First-principles data

According to r2SCAN on HSE06 geometries, a pair made of a Si substitutional on B and a Be substitutional on B (SiB–BeB) in hexagonal boron nitride (at the measured lattice, charge -1, spin 1/2, about C1 symmetry, nucleus: N with 3 B at 1.44 to 1.45 Å, 3.78 Å from the atom with the most spin) (remark: this charge is never the stable one) has a ¹⁴N NQCC of -0.06 MHz and an integrated spin magnetization in the atom's Voronoi volume of 0.011 electrons. At the r2SCAN on HSE06 geometries level, a Rh substitutional on Ga (RhGa) in gallium(III) nitride (GaN) (charge 0, spin 1, about C3v symmetry, nucleus: N with 4 Ga at 1.94 to 1.95 Å, 4.93 Å from the atom with the most spin, mean of 6 alike) shows a ¹⁴N NQCC of -0.18 MHz and an integrated spin magnetization in the atom's Voronoi volume of 0.013 electrons. At the DFT-HSE06 level, a pair made of a missing Al atom and a Ge substitutional on Al (VAl–GeAl) in aluminum nitride (AlN) (charge -1, spin 1/2, about Cs symmetry, nucleus: N with 3 Al at 1.79 to 1.80 Å, 3.4 Å from the atom with the most spin, mean of 2 alike) (remark: the sign means little, as η is near 1) shows a ¹⁴N NQCC of -0.49 MHz and an EFG asymmetry (V_xx − V_yy)/V_zz of 0.99.